First-principles data

| compound | space group | case | theory | remark | result |
|---|---|---|---|---|---|
| interstitial N at the coincidence interface of B20 CoSi(001) with Ru(0001) | - | most stable interstitial site, one solute atom per 0.96 nm², matched at 5:15 surface cells, rotated by 11.6°, Ru strained by 2.5% and -1.4% | DFT (r2SCAN) | not checked against measurements; an idealized interface, with no sites tried inside the Ru; the host has moments that may be an artifact; the interface was relaxed in a higher electronic state | E_seg relative to a bulk CoSi interstitial site (negative = bound) -2.02 eV |
| bare Mo(110) versus amorphous SiO2 with 4.1 OH per nm² | - | initial uptake of trimethylindium after the inhibitor (dimethylamino)trimethylsilane (100 Pa; a full layer wherever it stays), precursor at 10 Pa | transition-state theory on r2SCAN+rVV10 (no better than guessing on published processes) | this method missed its lab check on sticking probabilities; first steps on ideal surfaces, not a film's selectivity; one patch of a glass that a learned potential made; the slab has a lower form; this approach missed its lab check on selectivity; uptake on Mo(110) is rough; uptake on SiO2 may be too high | log10 of the ratio of the uptake rate on Mo(110) to that on SiO₂ at 150 °C 7.0; log10 of the ratio of the uptake rate on Mo(110) to that on SiO₂ at 250 °C 6.0 |
| the gas-phase dissociative electron attachment e⁻ + HfCl2(NMe2)2 → HfCl(NMe2)2⁻ + Cl | - | - | PBE0-D3(BJ)//ωB97X-D3(BJ) | not checked against measurements | thermochemical threshold Eth(0 K) 5.05 eV |
| the reaction CHNH* → CH* + NH* on Mo(110) | - | - | RPBE//rev-vdW-DF2 | - | reaction barrier measured from the adsorbed reactant 0.69 eV |
| reaction SiN(C(CH3)(NCH(CH3)2))(CH(CH3)2)* → iPr-amd* + Si* on Co(0001) | - | iPr-amd: N,N'-diisopropylacetamidinate | rev-vdW-DF2 | this method missed its lab check; the barrier may be far too high, as the path may not begin at the reactant's lowest pose | reaction barrier measured from the adsorbed reactant 0.54 eV |
| individual Ni atom on a free-standing 1H-MoTe₂ membrane with a single-atom Mo vacancy | - | in its adsorbed configuration | r2SCAN+rVV10 | the spin state depends on the k-mesh | Hirshfeld spin population of Ni, N↑ − N↓ 0.02 μ_B; total spin moment M_tot 0 μ_B |
| a-GaZnO (Ga:Zn = 5:1) | - | O atom (bonded to 2 Ga and 1 Zn; 3.22 Å from the defect) at an O vacancy (charge 0; the missing O was bonded to 2 Ga and 2 Zn; nearest metals Ga at 1.5 Å, Ga at 1.7 Å, Zn at 2.5 Å, Zn at 2.6 Å and Ga at 3.3 Å) | DFT (r2SCAN) | such values missed their lab check; a learned potential made the glass | ¹⁷O quadrupolar coupling constant C_Q 5.25 MHz; quadrupolar asymmetry 0.15 |
| NH₂NH adsorbed on the (0001) face of ruthenium with an existing adlayer of 1.9 acac/nm² | - | 1.59 nm² cell, acac: acetylacetonate | rev-vdW-DF2 | this method missed its lab check on clean surfaces | formation energy ΔEf with respect to gaseous NH₃ and H₂ 0.22 eV |
| hydroxylated monoclinic ZrO₂(-111) facet bearing 4.5 bridging OH groups per square nanometer | - | HfCl4 adsorbed on a full inhibitor layer of (dimethylamino)trimethylsilane (bound by SiMe3(NMe2) + H* → SiC3H9* + C2H7N; 3.0 per nm²), less one molecule per cell,, slab cell with a surface area of 1.33 nm² | optB88-vdW//r2SCAN+rVV10 | not checked against measurements; includes a rearrangement of the surface | non-dissociative adsorption energy (negative if bound) -1.96 eV |
| F on O's site in a stack of monoclinic ZrO₂(010) between TiN(001) electrodes with 5.5 more O per nm² | - | 3-fold Zr-coordinated site in m-ZrO₂, 10.0 Å from the electrode's outermost plane at interface 1, 9.2×10¹³ cm⁻² | DFT (r2SCAN) | one site in one model; not checked against measurements | formation energy at the Fermi energy of the electrode, using F₂ and O₂ molecules as chemical potential references -0.24 eV |
| the reaction Ti(CH3CH(CH2)CH3)Br3* → TiBr3* + CH3CH(CH2)CH3* on Al-terminated Al3Ti(110) | - | - | harmonic transition-state theory on r2SCAN+rVV10//rev-vdW-DF2 | the same calculation in rev-vdW-DF2 missed its lab check on barriers; may include the slab's own magnetism; the program warned about an electronic state | log10 kb (s⁻¹ per site, unit coverages) at 300 °C 8.0 |
| amorphous La2Si2O7 | - | reaction La-O + H2O → La-OH + H-O of one molecule with one La-O bond, at one 2.64 Å bond picked as typical, with the attacked La bonded to 8 O, and the leaving O to 1 Si and 3 La at angles of 94°, 98° and 113° to the bond | PBE0-D3(BJ) on r2SCAN+rVV10 geometries | a learned potential made the glass; the attacked bond doesn't fully break | theoretical Γ-point band gap of the product supercell 6.90 eV |
| an isolated pair of neutral Mg and Zr atoms | - | lowest electronic state found, classical scattering by the repulsive part of the potential, by centre-of-mass energy | scalar-relativistic ωB97M-V | not checked against measurements | elastic momentum-transfer cross section Qm at 100 eV 3.73 Å²; elastic momentum-transfer cross section Qm at 300 eV 2.04 Å²; elastic momentum-transfer cross section Qm at 1000 eV 0.992 Å²; elastic momentum-transfer cross section Qm at 3000 eV 0.462 Å² |
| β-SiC | - | C interstitial (Cᵢ), 3C polytype, charge +1, spin 1/2, about D2 symmetry, nucleus: C with 4 Si at 1.84 to 1.90 Å, 2.79 Å from the atom with the most spin, mean of 4 alike | r2SCAN on HSE06 geometries | - | local spin population from Voronoi analysis 0.034 electrons |
| gas-phase dissociative ionization e⁻ + tBuSH → CH3C(CH2)(CH3)SH + H⁺ + 2 e⁻ | - | parent molecule: tert-butanethiol | r2SCAN-D4//ωB97X-D3(BJ) | not checked against measurements | thermochemical threshold Eth(0 K) 17.63 eV |
| an O vacancy in amorphous Ga2O3 | - | 180-atom sample no. 3 | HSE06 (relaxed in HSE06) | a learned potential made the glass; not checked against measurements | long-range diffusion barrier relative to the most stable site, q = +2 1.57 eV |
| W₂C | P-31m | Al in solid solution, rich limits from the elemental reference phases or the onset of spontaneous vacancy formation, neglecting secondary compound phases | DFT (r2SCAN) | not checked against measurements | Q_int (equilibrium, W-rich, from the most stable site) 5.62 eV; Q_int (equilibrium, C-rich, from the most stable site) 5.66 eV |
| ZrO₂ (polar orthorhombic, No. 29) doped with Y and Nb on 12.5% and 12.5% of the cation sites respectively | - | fully relaxed, one Zr₂₄Y₄Nb₄O₆₄ special quasirandom structure (SQS), single-domain, x_1 along the long axis and x_3 along P, with P referenced to fluorite | hybrid DFT (HSE06) | not checked against measurements | piezoelectric charge constant d33 -3.6 pm/V; piezoelectric charge constant d31 -15.0 pm/V; piezoelectric charge constant d32 -3.4 pm/V; piezoelectric charge constant d15 -8.5 pm/V; piezoelectric charge constant d24 8.9 pm/V; d33,f of a substrate-clamped film along the c axis -6.54 pm/V |
| InGaZnO₄ in a low-density amorphous state at 5.24 g/cm³ | - | O atom (bonded to 2 Ga and 1 Zn at 1.88 to 2.00 Å), quenched sample no. 3, free of defects | DFT (r2SCAN) | such values missed their lab check; a learned potential made the glass | ¹⁷O quadrupolar coupling constant C_Q 5.35 MHz; quadrupolar asymmetry 0.10 |
| HfCl₄ on Si-terminated HfSi(210) (b < c < a setting) | - | - | rev-vdW-DF2 | - | ΔZPE of adsorption 0.03 eV; net Bader charge of the adsorbate -0.67 e; work function shift on adsorption at 1 adsorbate per 1.07 nm² 0.71 eV; highest harmonic vibrational frequency of the adsorbate 337 1/cm |
| zinc-blende GaAs | F-43m | vacancy-vacancy pair (VAs–VGa), charge +1, spin 1/2, about Cs symmetry, nucleus: As with 3 Ga at 2.45 Å, with the most spin | r2SCAN on HSE06 geometries | sensitive to the k-mesh; the isotropic part lacks core polarization; in a test radical the isotropic part was over 25% off the all-electron value | ⁷⁵As isotropic hfcc 335 MHz; b(⁷⁵As) (anisotropic hf term, A∥ = a + 2b) 135 MHz |
| P42/nmc ZrO₂ containing 6.25 cation% Si and non-compensating O vacancies on 3.12% of the O sublattice | - | 0 GPa, Zr₃₀Si₂O₆₂ quasirandom supercell, single configuration | hybrid DFT (HSE06) | the same calculation in r2SCAN+rVV10 missed its lab check | one third of the trace of the static dielectric tensor at fixed strain 53.2; lowest principal clamped static permittivity ε^S 27.3; intermediate principal component of the static permittivity tensor (clamped) 42.5; maximum principal value of the clamped static dielectric tensor (constant strain) 89.7 |
| rock-salt Al₀.₇₅Sc₀.₂₅N doped with 8.33 at.% Lu (cation basis) | - | 0 GPa, Al₃₂Sc₁₂Lu₄N₄₈ quasirandom supercell, single configuration | DFT (r2SCAN) | the same calculation in HSE06 missed its lab check | theoretical bandgap (counting any defect levels) 1.6 eV |
| amorphous phase of In-Ga-Zn-O with 3:1:2 cation stoichiometry | - | O atom (bonded to 2 In and 1 Ga at 1.83 to 2.11 Å), quenched sample no. 2, free of defects | HSE06 on r2SCAN geometries | such values missed their lab check; a learned potential made the glass | ¹⁷O quadrupolar coupling constant C_Q -4.78 MHz |